Simulation summary

Task: estimate the vdW-DF2 result for LaAu2Pt3 (Cmmm).
Answer: volume 22.4 Å³ per atom

Task: estimate the WC result for BiTe (#225).
Answer: density of states within about 0.2 eV of the Fermi level 0.821 states/eV per atom and mean Fermi velocity 11.54 10⁵ m/s

Q: What does MS2 give for BaSrMgWO6 (F-43m) (at 7.5 GPa)?
A: The computed band gap is 3.02 eV.

Q: What does r2SCAN+D3(BJ)+SOC give for ZrAgGe2 (#129)?
A: The density of states within about 0.2 eV of the Fermi level is 0.393 states/eV per atom.